TaCrOCl₅ (No. 1) | r²SCAN+U | density 3.96 g/cm³ | energy above competing phases 101 meV/atom
MoCr₂MgO₆ (No. 146) | r²SCAN+rVV10 | computed band gap 0.62 eV
NaNbB₂O₆ (No. 148) | DFT-r2SCAN | energy of formation -2.65 eV/atom
HgCs₂F₄ (No. 139) | DFT-r2SCAN | energy of formation -2.41 eV/atom
AcNaTe₂ (No. 225) | r²SCAN+rVV10 | shear modulus 12.5 GPa | Young's modulus 34.2 GPa
Li2MnNiP2 (P4/nmm) | DFT-r2SCAN | computed band gap 0.00 eV
ScLaS₃ (No. 62) | r²SCANh | energy of formation -2.42 eV/atom
Bi2OCl2F2 (C2/m) | r²SCAN+rVV10 | energy of formation -1.84 eV/atom
MoV₅Ge₂B (No. 38) | DFT-r2SCAN | density 7.17 g/cm³ | energy above competing phases 95 meV/atom | cohesive energy 5.19 eV/atom | states at Fermi level 0.74 per eV per atom
OsKF₆ (No. 148) | r²SCAN+rVV10 | shear modulus 15 GPa | Young's modulus 38 GPa
Ag₃RbS₂ (No. 164) | DFT-r2SCAN | density 4.52 g/cm³ | energy above competing phases 3 meV/atom | cohesive energy 3.04 eV/atom
Sc4Ru7As6 (Im-3m) | DFT-r2SCAN | volume 15.6 Å³/atom
Na3PrO3 (P63/mmc) | DFT-r2SCAN | density 3.67 g/cm³
TaPuBa₂O₆ (No. 225) | DFT-HSE06 | computed band gap 1.97 eV
Fe₂Ba₂O₅ (No. 53) | r²SCAN+rVV10 | net moment 0.00 μB/atom
LuAgOSe (Pcca) | r²SCAN+D4 | computed band gap 2.01 eV